Calculations on MoCl5 adsorbed on a full inhibitor layer of benzoic acid (bound by PhCOOH → C7H5O2* + ½ H2; 2.0 per nm²) on clean W(110) surface (1.48 nm² supercell) with r2SCAN+rVV10 (remark: the inhibitors move aside, over an unknown barrier) yield a nearest-neighbor distance from the molecule's Cl to surface W of 2.49 Å, a precursor Mo height above the top non-hydrogen atom of the undisturbed layer of 2.9 Å and a net charge of the adsorbed molecule by Bader charge analysis of -0.73 e.